First-principles data

hexagonal Ni7Au2 (P-62m) / MACE-MPA-0 (machine-learned potential) / lowest optical phonon at the zone centre (negative if imaginary): 41.90 cm⁻¹